At the r²SCAN level, GaRu₃La₃ (space group Cmcm, orthorhombic) shows an average QTAIM charge of La of 1.22 e, an average QTAIM charge of Ru of -1.17 e and an average QTAIM charge of Ga of -0.13 e.